DFT results

Formula  Symmetry  Case  Method  Remark  Calculated largest gap near EF [eV]  Calculated HOMO-LUMO energy gap ΔEHL [eV]
YFe2O4  P2/m, #10  Ga_Fe center, 1 out of 8  r²SCAN+rVV10  doubtful: the moment doesn't fit the electron count, so bands are partly filled on this k-mesh  0.744  0.000